When monoclinic ordered Ge0.5Si0.5O2 in Cc is calculated with PET-MAD-S 1.6 (machine-learned potential), the mean atomic volume is 15.5 Å³ per atom. When a two-dimensional crystal of lead selenide (PbSe) (+1% uniaxial strain in its plane, at right angles to a shortest lattice vector) is calculated with revPBE, the calculated E_gap is 1.18 eV.